First-principles data

Crystal  System  Theory  Remark  Result
gaseous InH2(OiPr)  name: dihydrido(isopropoxo)indium  B2GP-PLYP-D3(BJ)//ωB97X-D3(BJ)  not checked against measurements  first vertical ionization energy 9.42 eV; adiabatic ionisation energy 8.65 eV; vertical electron affinity 0.09 eV; EA_adiab 0.66 eV; negative-ion vertical detachment energy 1.52 eV
gaseous PO2(OH)  name: hydroxodioxophosphorus  B2GP-PLYP-D3(BJ)//ωB97X-D3(BJ)  not checked against measurements  first vertical ionization energy 12.57 eV; adiabatic ionisation energy 12.03 eV; vertical electron affinity 0.29 eV; EA_adiab 1.33 eV; negative-ion vertical detachment energy 2.61 eV
gaseous ZnCl(NiPr2)  name: chloro(diisopropylamido)zinc  ωB97M-V//ωB97X-D3(BJ)  not checked against measurements  first vertical ionization energy 7.77 eV; adiabatic ionisation energy 7.53 eV; EA_adiab 0.39 eV; negative-ion vertical detachment energy 1.64 eV
gaseous AlCl2(NH3)  name: amminedichloroaluminium  PBE0-D3(BJ)//ωB97X-D3(BJ)  not checked against measurements  first vertical ionization energy 7.43 eV; adiabatic ionisation energy 6.21 eV; vertical electron affinity 0.75 eV; AEA (anion consists of loosely bound fragments) 1.28 eV; anion vertical detachment energy (anion consists of loosely bound fragments) 2.99 eV
gaseous ZrO(OH)  name: hydroxooxozirconium  ωB97M-V//ωB97X-D3(BJ)  not checked against measurements  first vertical ionization energy 6.70 eV; adiabatic ionisation energy 6.61 eV; vertical electron affinity 1.16 eV; EA_adiab 1.22 eV; negative-ion vertical detachment energy 1.26 eV
gaseous GaCl2(NH2)  name: amidodichlorogallium  PBE0-D3(BJ)//ωB97X-D3(BJ)  -  first vertical ionization energy 10.22 eV
gaseous Si(SiH3)Cl2  name: dichloro(silyl)silicon  B2GP-PLYP-D3(BJ)//ωB97X-D3(BJ)  not checked against measurements  first vertical ionization energy 8.21 eV; vertical electron affinity 1.56 eV; EA_adiab 2.37 eV; negative-ion vertical detachment energy 3.02 eV
gaseous SbF2Br  name: bromodifluoroantimony  B2GP-PLYP-D3(BJ)//ωB97X-D3(BJ)  not checked against measurements  first vertical ionization energy 11.03 eV; adiabatic ionisation energy 10.60 eV; vertical electron affinity 0.24 eV; EA_adiab 1.53 eV; negative-ion vertical detachment energy 3.27 eV
gaseous GaFI  name: fluoroiodogallium  PBE0-D3(BJ)//ωB97X-D3(BJ)  not checked against measurements  first vertical ionization energy 9.06 eV; adiabatic ionisation energy 8.16 eV; EA_adiab 2.98 eV
gaseous SiHEt2  name: diethylhydridosilicon  r2SCAN-D4//ωB97X-D3(BJ)  not checked against measurements  first vertical ionization energy 7.56 eV; adiabatic ionisation energy 6.58 eV; vertical electron affinity 0.33 eV; negative-ion vertical detachment energy 1.37 eV
gaseous Mo(tBu)Cl5  name: (tert-butyl)pentachloromolybdenum  r2SCAN-D4//ωB97X-D3(BJ)  not checked against measurements; the neutral has a lower form  first vertical ionization energy 8.83 eV; first adiabatic ionization energy (cation relaxes to a rearranged structure) 6.40 eV; vertical electron affinity 3.43 eV
gaseous Co(SiH3)(CO)4  name: tetracarbonyl(silyl)cobalt  PBE0-D3(BJ)//ωB97X-D3(BJ)  not checked against measurements; the double hybrid and the other functionals disagree  first vertical ionization energy 8.69 eV; adiabatic ionisation energy 7.89 eV; vertical electron affinity 0.27 eV; EA_adiab 1.01 eV; negative-ion vertical detachment energy 2.04 eV
gaseous HfF(NMe2)  name: (dimethylamido)fluorohafnium  CCSD(T)//ωB97X-D3(BJ)  not checked against measurements  first vertical ionization energy 6.87 eV; adiabatic ionisation energy 6.67 eV; vertical electron affinity 0.18 eV; EA_adiab 0.31 eV; negative-ion vertical detachment energy 0.41 eV
gaseous Ge2H6  name: digermane  CCSD(T)//ωB97X-D3(BJ)  -  first vertical ionization energy 10.38 eV
gaseous RhCp(CO)(PF3)  name: carbonyl(cyclopentadienyl)(trifluorophosphine)rhodium  PBE0-D3(BJ)//ωB97X-D3(BJ)  not checked against measurements  first vertical ionization energy 7.72 eV; adiabatic ionisation energy 7.35 eV; EA_adiab 0.76 eV; negative-ion vertical detachment energy 1.62 eV
gaseous MgCpBr  name: bromo(cyclopentadienyl)magnesium  B2GP-PLYP-D3(BJ)//ωB97X-D3(BJ)  not checked against measurements  first vertical ionization energy 9.22 eV; adiabatic ionisation energy 8.82 eV; EA_adiab 0.35 eV; negative-ion vertical detachment energy 1.21 eV